{"formula": "eta-AuSn4", "sg": "Ccce", "case": "(001) surface, film thickness 9.8 Å", "xc": "PBEsol", "E_surf [J/m2]": 0.6}
{"formula": "KMgSb", "sg": "P4/nmm", "case": "(100) surface, film thickness 4.8 Å", "xc": "PBE", "E_surf [J/m2]": 0.4}
{"formula": "AlCu", "sg": "R-3m", "case": "(11-20) surface, film thickness 5.5 Å", "xc": "EAM (force field)", "E_surf [J/m2]": 1.5}
{"formula": "orthorhombic MnP", "sg": "Pnma", "case": "(001) surface, 5.8 Å film", "xc": "PET-OMat-S (machine-learned potential)", "E_surf [J/m2]": 1.8}
{"formula": "Ca2Sn", "sg": "Pnma", "case": "(001) surface, 19.2 Å film", "xc": "rev-vdW-DF2", "remark": "doubtful: it includes the strain energy of another functional's geometry", "E_surf [J/m2]": 1.1}
{"formula": "NbP", "sg": "I41md", "case": "(100) surface, film thickness 10.0 Å", "xc": "PET-OMat-S (machine-learned potential)", "E_surf [J/m2]": 2.6}
{"formula": "InGa2Al3N6", "sg": "Cm", "case": "(010) surface, film thickness 14.4 Å", "xc": "PET-OMat-S (machine-learned potential)", "E_surf [J/m2]": 1.9}
{"formula": "AgInSn", "sg": "P3m1", "case": "(11-20) surface, film thickness 8.7 Å", "xc": "r²SCAN", "E_surf [J/m2]": 0.4}
{"formula": "Cd5STe4", "sg": "R3m", "case": "(11-20) surface, film thickness 6.9 Å", "xc": "r²SCAN", "remark": "doubtful: it includes the strain energy of another functional's geometry", "E_surf [J/m2]": 0.3}
{"formula": "CdHgSTe", "sg": "P3m1", "case": "(11-20) surface, film thickness 8.7 Å", "xc": "PET-MAD-S 1.6 (machine-learned potential)", "E_surf [J/m2]": 0.1}
{"formula": "fcc Al", "case": "(110) surface, film thickness 8.5 Å", "measured": "Al (Fm-3m): mean surface energy = 0.98 J/m²", "xc": "PBE", "remark": "doubtful: it includes the strain energy of another functional's geometry", "E_surf [J/m2]": 1.1}
{"formula": "Nb2Mo3", "sg": "I4/mmm", "case": "(110) surface, 4.5 Å film", "xc": "PBEsol", "E_surf [J/m2]": 2.9}
{"formula": "zinc-blende CuCl", "case": "(110) surface, film thickness 3.8 Å", "xc": "PBE+U", "remark": "doubtful: it includes the strain energy of another functional's geometry", "E_surf [J/m2]": 0.1}
{"formula": "HfO2", "sg": "P42/nmc", "case": "(100) surface, 3.5 Å film", "xc": "LDA", "E_surf [J/m2]": 1.2}
{"formula": "Sc3AlN4", "sg": "R-3m", "case": "(11-20) surface, film thickness 7.7 Å", "xc": "r²SCAN+D3(BJ)-ATM", "E_surf [J/m2]": 3.2}
{"formula": "Fe2Ni", "sg": "P-3m1", "case": "(10-10) surface, film thickness 3.5 Å", "xc": "PBE", "E_surf [J/m2]": 2.2}
{"formula": "BN", "sg": "F-43m", "case": "(110) surface, film thickness 11.5 Å", "xc": "r²SCAN", "E_surf [J/m2]": 3.0}
{"formula": "PtNiGeSi", "sg": "P21", "case": "(100) surface, film thickness 14.6 Å", "xc": "PBE", "E_surf [J/m2]": 0.6}
{"formula": "orthorhombic Mo2C", "case": "(010) surface, film thickness 9.1 Å", "xc": "PET-MAD-S 1.6 (machine-learned potential)", "E_surf [J/m2]": 3.1}
{"formula": "PdTeSe", "sg": "P3m1", "case": "(11-20) surface, 3.9 Å film", "xc": "PET-OMAD-S (machine-learned potential)", "E_surf [J/m2]": 0.6}
{"formula": "W2Mo5", "sg": "R-3m", "case": "(0001) surface, film thickness 6.3 Å", "xc": "PBEsol", "E_surf [J/m2]": 3.5}
{"formula": "Fe2VN3", "sg": "P3m1", "case": "(11-20) surface, 4.5 Å film", "xc": "PBEsol", "remark": "doubtful", "E_surf [J/m2]": 1.7}
{"formula": "bcc Fe", "case": "(110) surface, film thickness 7.9 Å", "measured": "Fe (Im-3m): mean surface energy = 2 J/m² (rounded value)", "xc": "RPBE", "remark": "doubtful: it includes the strain energy of another functional's geometry", "E_surf [J/m2]": 2.2}
{"formula": "ilmenite-type CdSnO3", "case": "(11-20) surface, film thickness 5.5 Å", "xc": "PBEsol", "E_surf [J/m2]": 1.1}